Task: estimate the r2SCAN+rVV10 result for the band of the Si-O stretch of OH bonded to Si (mixed with the bend of OH bonded to Si; motion of the slab's own bonds; the higher in wavenumber of 2 such; one mode per cell) at the reacting site after the step O-SiMe3* + MoO2Cl2 → O-MoO2Cl* + SiMe3Cl (earlier: SiMe3(NMe2) binds at O-H and loses NMe2 as HNMe2) on OH-terminated α-cristobalite SiO2(101) with 4.9 single Si-OH groups per nm² (simulation cell of 1.6 nm²) (remark: such values missed their lab check in r2SCAN+rVV10; the product may have lower forms).
Answer: harmonic normal-mode frequency 987 cm-1